| compound | system | functional | remark | result |
|---|---|---|---|---|
| (101)-oriented α-cristobalite SiO₂ with 4.9 single surface silanol groups per square nanometer | etch step (*O)3SiF + NH3(g) → (*O)2SiF(NH2) + *OH (NH3 breaking the Si-O back bond), 1.63 nm² cell | HSE06-D3(BJ)//r²SCAN+rVV10 with a CCSD(T) cluster correction | r2SCAN+rVV10 missed its lab check on barriers; a higher saddle may lie on the way | E_act (adsorbed reactants → TS) 2.00 eV; energy of the transition state with respect to the infinitely separated reactants 1.22 eV; energy barrier for the reverse reaction 0.79 eV |
| hydroxyl-terminated α-Al₂O₃(0001), 15.3 bridging OH per nm² | reaction O-H* + O-SiH2Cl* → (O)2SiH2* + HCl (later ligand exchange; following O-H* + SiH2Cl2 → O-SiH2Cl* + HCl; the grafted Si is bonded to one O of the surface), 1.37 nm² cell | rev-vdW-DF2//r²SCAN+rVV10 | r2SCAN+rVV10 missed its lab check on barriers | reaction barrier 0.50 eV; reverse barrier relative to an intermediate state 0.15 eV; energetic span of the reaction path, desorption included (largest rise from any state to a later one) 0.73 eV |
| otherwise clean Si(001)-2×1 | reaction GeH2* → Ge* + H2(g) (elimination from an adsorbed fragment; the group's H leaves with one of its own H atoms) bridging neighbouring atoms of two dimers in one row (Si and Si), 2.36 nm² cell | RPBE//r²SCAN+rVV10 | not checked against measurements; a state with two lone dangling bonds may have a lower, spin-polarized form | reaction barrier 1.64 eV; Ea,rev (from adsorbed products) 0.62 eV |
| (2×1)-reconstructed Si₀.₅Ge₀.₅(100) surface with each dimer atom terminated by one hydrogen atom | etch step (*Ge)(*GeH)(*Si)SiF + HF(g) + H2O(g) → (*GeH)(*Si)SiF2 + *GeH + H2O(g) (HF breaking the Si-Ge back bond, with H2O as the proton's relay), at the Si that starts bonded to F at 1.61, Si at 2.36, Ge at 2.39 and Ge at 2.46 Å, whose 2.39 Å bond breaks, 1.22 nm² cell | r²SCAN+rVV10 | this method missed its lab check on barriers; a higher saddle may lie on the way; one random arrangement of the alloy; the saddle covers only a later part of the step | E_act (adsorbed reactants → TS) 1.04 eV; energy of the transition state with respect to the infinitely separated reactants 0.12 eV |